DFT results

Crystal & System & Functional & Remark & Shortest bond length Ga-O [Å] & Longest bond length Ga-O [Å] & Bond length Ga-C (to the adsorbate) [Å] \\
\hline
a-InGaZnO₄ with OH coverage of 6.9 nm⁻² & surface Ga atom (bonded to 3 O, and to C of the adsorbate; 1.9 Å below the adsorbate-free surface's top heavy atom) beside reacted AlMe3 (split into C2H6Al (on O) and CH3 (on Ga)), adsorbate coverage of 0.86 per nm² & r²SCAN+rVV10 & one small patch, and a learned potential made the glass; the surface is metastable, as it has a lower form; other products may be lower & 1.86 & 1.91 & 1.95 \\